{"formula": "MnCr2S4", "sg": "P-1", "case": "neutral S vacancy (4-fold site), 28-atom cell, from the pure elements", "xc": "PBEsol", "E_form [eV]": 2.6}
{"formula": "Zr-Ru-Co compound Zr₅RuCo₄", "sg": "P4/mmm, #123", "case": "(110) facet, slab thickness = 6.7 Å", "xc": "HSE06", "electronic density of states near the Fermi level (within about 0.2 eV) [states/eV per atom]": 0.450, "spin polarisation near the Fermi level [%]": 1.83, "maximum site-projected spin moment [Bohr magnetons]": 1.812}
{"formula": "cesium sodium copper phosphide (CsNaCuP)", "sg": "P2₁/m, #11", "xc": "PBEsol+U", "theoretical largest energy gap near the Fermi level [eV]": 0.895, "theoretical energy of the lowest unoccupied state relative to the highest occupied state [eV]": 0.895}
{"formula": "4H-ZnS", "sg": "P63mc", "case": "Hf substituting for Zn (site 2 of 2), 1 in 16", "xc": "PBEsol", "remark": "doubtful: the moment doesn't fit the electron count, so bands are partly filled on this k-mesh", "theoretical largest energy gap near the Fermi level [eV]": 2.085, "theoretical energy of the lowest unoccupied state relative to the highest occupied state [eV]": 0.000, "experimental value": "undoped ZnS (4H, P63mc): band gap 3.85 eV"}
{"formula": "calcium ruthenium cobalt boride (Ca₂Ru₃CoB₄)", "sg": "P4̄m2, #115", "case": "Pd-on-Ru substitution (site 3 of 3), on 1 of 12 sublattice sites", "xc": "OFR2", "electronic density of states near the Fermi level (within about 0.4 eV) [states/eV per atom]": 0.413}
{"formula": "wurtzite-stannite Cu₂CdSiS₄", "case": "Sb-on-Cd substitution, on 1 of 4 sublattice sites", "xc": "r²SCAN+D4", "remark": "doubtful: it includes the strain energy of another functional's geometry", "substitution energy E_sub [eV]": 2.7}
{"formula": "WTi2O6", "case": "(10-10) film, about 13 Å thick (on the ordered crystal's own axes), with Nb for the outermost Ti", "xc": "PBEsol", "electronic density of states near the Fermi level (within about 0.2 eV) [states/eV per atom]": 0.528}
{"formula": "β-SnTe", "case": "(112̄0) facet, slab thickness = 8.9 Å", "xc": "LDA", "theoretical band gap [eV]": 0.3, "experimental value": "bulk SnTe (NaCl type, Fm-3m): band gap 0.18 eV (at L)"}
{"formula": "potassium lanthanum tantalum oxide (KLa₂TaO₆)", "sg": "R3, #146", "case": "Ti-on-Ta substitution, on 1 of 4 sublattice sites", "xc": "HSE06", "theoretical largest energy gap near the Fermi level [eV]": 3.720, "theoretical energy of the lowest unoccupied state relative to the highest occupied state [eV]": 1.040, "net spin magnetisation per cell [Bohr magnetons]": 1, "maximum site-projected spin moment [Bohr magnetons]": 0.332}
{"formula": "barium scandium gold telluride (BaScAuTe₃)", "sg": "P2₁/m, #11", "case": "(001) facet, slab thickness = 9.6 Å", "xc": "LDA", "remark": "doubtful: it includes the strain energy of another functional's geometry", "γ_surf [J m⁻²]": 0.4}
{"formula": "Rh2CuAl8", "sg": "C2/m", "case": "Ge substituting for Al (13-fold site), 1 in 24", "xc": "SevenNet-l3i5 (machine-learned potential)", "substitution energy E_sub [eV]": 0.6}
{"formula": "Ga5 In3 P7 Sb1", "sg": "Pm, #6", "xc": "r²SCAN", "lattice parameter a [Å]": 6.992, "lattice constant b [Å]": 4.021, "lattice parameter c [Å]": 13.44}
{"formula": "Ta-In-Sn compound Ta₆InSn", "sg": "Pm3̄, #200", "xc": "vdW-DF3-opt2", "heat of formation [eV atom⁻¹]": 0.1}
{"formula": "C1 N4 Ta5", "sg": "P6̄m2, #187", "case": "B-on-N substitution (site 2 of 2), on 1 of 16 sublattice sites", "xc": "r²SCAN+SOC", "electronic density of states near the Fermi level (within about 0.4 eV) [states/eV per atom]": 0.386}
{"formula": "yttrium tin telluride (Y₄SnTe₄)", "sg": "C2/m, #12", "case": "(010) facet, slab thickness = 8.6 Å", "xc": "SCAN+rVV10", "theoretical smallest direct gap [eV]": 0.533}
{"formula": "strontium zinc oxide (SrZnO₂)", "sg": "R3̄m, #166", "case": "(112̄0) facet, slab thickness = 5.7 Å", "xc": "PBEsol", "ionization potential [eV]": 4.4}
{"formula": "Fr3 Se1 Te1", "sg": "P3, #143", "case": "Sb-on-Se substitution, on 1 of 6 sublattice sites", "xc": "r²SCAN", "net spin magnetisation per cell [Bohr magnetons]": 1, "maximum site-projected spin moment [Bohr magnetons]": 0.271}
{"formula": "C2 O2 Rb1", "sg": "P1̄, #2", "case": "N-on-C substitution, on 1 of 12 sublattice sites", "xc": "r²SCAN", "net spin magnetisation per cell [Bohr magnetons]": 1, "maximum site-projected spin moment [Bohr magnetons]": 0.251}
{"formula": "scheelite LuVO₄", "case": "La-on-vanadium substitution, La doping level: 25%", "xc": "PBEsol+SOC", "net spin magnetisation per cell [Bohr magnetons]": 1.994, "maximum site-projected spin moment [Bohr magnetons]": 0.497, "maximum absolute m_orb over all atomic sites [Bohr magnetons]": 0.010}
{"formula": "manganese copper germanide (Mn₂CuGe)", "sg": "P4/mmm, #123", "xc": "PBEsol+DMFT", "largest long-lived d-shell local moment in the paramagnetic state [Bohr magnetons]": 3.044, "largest instantaneous d-shell magnetic moment [Bohr magnetons]": 3.320}
{"formula": "strontium titanium chromium oxide (Sr₂TiCrO₆)", "sg": "Fm3̄m, #225", "case": "Cl-on-O substitution, on 1 of 24 sublattice sites", "xc": "HSE06", "net spin magnetisation per cell [Bohr magnetons]": 9, "maximum site-projected spin moment [Bohr magnetons]": 2.367}
{"formula": "Sc-Pt-Au compound Sc₅PtAu₄", "sg": "P4/mmm, #123", "case": "(110) facet, slab thickness = 7.1 Å", "xc": "r²SCAN+SOC", "remark": "doubtful: it includes the strain energy of another functional's geometry", "γ_surf [J m⁻²]": 1.3}
{"formula": "Bi1 C2 Ge1 Hf4", "sg": "P6̄m2, #187", "xc": "AM05", "remark": "doubtful: it includes the strain energy of another functional's geometry", "heat of formation [eV atom⁻¹]": -0.8}
{"formula": "Cd2Hg2ZnTe5", "sg": "I-4m2", "case": "(100) surface, 6.8 Å film", "xc": "HSE06", "γ_surf [J m⁻²]": 0.2}
{"formula": "Pt-Ni-Cu compound Pt₅NiCu₄", "sg": "P4/mmm, #123", "case": "(110) facet, slab thickness = 5.8 Å", "xc": "r²SCAN", "remark": "doubtful", "γ_surf [J m⁻²]": 2.1}
{"formula": "Ca1 Rb2 S1 Se3 Zn2", "sg": "Cm, #8", "xc": "SevenNet-0 (machine-learned potential)", "vt (polycrystal) [km s⁻¹]": 1.688, "elastic Debye temperature θD [K]": 183.8}
{"formula": "Zr-Au-Ga compound ZrAuGa", "sg": "P6̄m2, #187", "case": "(112̄0) facet, slab thickness = 8.7 Å", "xc": "LDA", "remark": "doubtful: it includes the strain energy of another functional's geometry", "γ_surf [J m⁻²]": 2.0}
{"formula": "Al1 Ca2 Ge1 P1", "sg": "P1̄, #2", "case": "Si-on-Al substitution, on 1 of 6 sublattice sites", "xc": "HSE06", "theoretical energy of the lowest unoccupied state relative to the highest occupied state [eV]": 0.000}
{"formula": "hafnium zirconium iridium germanide (HfZrIr₆Ge₈)", "sg": "Cm, #8", "xc": "SCAN+rVV10", "theoretical band gap [eV]": 0.0}
{"formula": "SrCa2N2", "sg": "P-3m1", "case": "(11-20) surface, 11.8 Å film", "xc": "PBEsol+D3", "electron affinity (EA) [eV]": 1.0}
{"formula": "cesium silver gold telluride (Cs₂AgAuTe₂)", "sg": "P6̄m2, #187", "case": "Sr-on-Cs substitution, on 1 of 8 sublattice sites", "xc": "N12", "substitution energy E_sub [eV]": 0.5}
{"formula": "Ca-Ir-Ga-Al compound Ca₂Ir₂GaAl", "sg": "C2/c, #15", "case": "(001) facet, slab thickness = 4.2 Å", "xc": "r²SCAN", "vacuum work function [eV]": 3.0}